Calculated properties

Calculations on TiIn2C (P4/mmm) with r2SCAN yield a ΔEf of 0.64 eV/atom.
Calculations on Mo₃IrTe₅ (No. 12) with r2SCAN+rVV10 yield a ΔEf of -0.22 eV/atom.